First-principles data

Calculations on H2I3 (Fdd2) with rVV10 (remark: doubtful) yield a density of states within about 0.4 eV of the Fermi level of 0.545 states/eV per atom.

With PBEsol+D3(BJ), we obtain for the orthorhombic GaAsO₄ (110) surface (C222₁, #20) (10.0 Å film) an ionization energy of 7.92 eV.

With r2SCAN+SOC, we obtain for monoclinic ZrAg₅ (C2/m, #12) a density of states within about 0.4 eV of the Fermi level of 0.429 states/eV per atom.

Calculations on Vac(Ni)⁰ in orthorhombic RhCo₅Ni₂ (Pmmn, #59) (32-atom cell, from the pure elements) with DFT-HSE06 (remark: doubtful: it includes the strain energy of another functional's geometry) yield a defect formation energy of 0.68 eV.

With PET-OMat-S (machine-learned potential), we obtain for orthorhombic Mo₆C₂AsP (Amm2, #38) (remark: doubtful: the cell and its end members may not have kept one structure) an energy of mixing from Mo3CAs and Mo3CP in the Cmcm structure of 8.445 meV/atom.

With DFT-HSE06, we obtain for Mn7FePd6Ni2 (C2) (remark: not the ground state) a computed band gap of 0.00 eV.

Calculations on Se(Cl) in tetragonal Cs₂AgInCl₆ (I4/mmm, #139) (1 in 18) with DFT-HSE06 yield a substitution energy of 2.94 eV.

Calculations on Vac(Ca)⁰ (14-fold site) in orthorhombic Ca₅InGa₂ (Fmmm, #69) (32-atom cell) with DFT-r2SCAN yield a density of states within about 0.4 eV of the Fermi level of 0.701 states/eV per atom.